| Crystal | Symmetry | Functional | Result |
|---|---|---|---|
| hexagonal GaNi6Si2 | #189 | r2SCAN | density 8.06 g/cm^3; energy above the lowest-energy combination of other phases 47 meV/atom; E_coh 4.88 eV/atom; N(EF) 0.51 per eV per atom |
| rhombohedral Mg2Ni9Y | #166 | r2SCAN | largest atomic magnetic moment 0.45 Bohr magnetons; magnetization 0.24 T; spin polarization ratio at the Fermi energy (absolute value) 49 %; magnetic energy difference ΔE = E_other − EFM (lowest-energy other order) 14 meV per magnetic atom |